GaV3O8 (space group Cm), -1.2% uniaxial strain parallel to [010] | r2SCAN+D3(BJ) | net magnetic moment μ 0.17 μB per atom
Zr5ScRu2Pt4 (space group I4mm) | r2SCAN meta-GGA | cell volume per atom 18.1 Å^3/atom